DFT results

With r2SCAN, we obtain for the B-for-Si substitution at the coincidence interface of N-terminated wurtzite AlN(0001̄) on tetragonal MoSi₂(110) (one solute atom per 0.71 nm², matched at 4:9 surface cells, rotated by 0.1°, AlN strained by -2.8% and -3.1%) (remark: not checked against measurements; an idealized interface, with no sites tried inside the AlN; the fracture surfaces are metastable; the conductor would break within itself first) a free-surface segregation energy from a substitutional site in bulk MoSi₂ (negative if bound), solute on the MoSi₂ fracture surface of -1.48 eV. Calculations on C substituting for Si at the coincidence interface of tetragonal MoSi2(110) with two sheets of graphene (one solute atom per 0.71 nm², matched at 4:13 surface cells, rotated by 13.9°, graphene strained by 2.1% and 1.8%) with r2SCAN+rVV10 (remark: not checked against measurements; an idealized interface, with no sites tried inside the graphene) yield a free-surface segregation energy from a substitutional site in bulk MoSi₂ (negative if bound), solute on the MoSi₂ fracture surface of -1.50 eV. Calculations on Al-on-Mo substitution at the tetragonal-MoSi₂(110)/3C-SiC(111) coincidence interface, Si-terminated on the SiC side (one solute atom per 0.71 nm², matched at 4:9 surface cells, rotated by 0.1°, SiC strained by -2% and -2.3%) with r2SCAN (remark: not checked against measurements; an idealized interface, with no sites tried inside the SiC) yield a free-surface segregation energy from a substitutional site in bulk MoSi₂ (negative if bound), solute on the MoSi₂ fracture surface of -3.21 eV. Calculations on Ti substituting for Si at the coincidence interface of tetragonal MoSi2(110) with Ti-terminated TiN(111) (one solute atom per 0.71 nm², matched at 4:9 surface cells, rotated by 0.1°, TiN strained by 0.9% and 0.6%) with r2SCAN (remark: not checked against measurements; an idealized interface, with no sites tried inside the TiN; the conductor would break within itself first) yield an E_seg^surf for solute left on TiN after separation (reference: substitutional site in bulk MoSi₂, negative if bound) of 0.79 eV.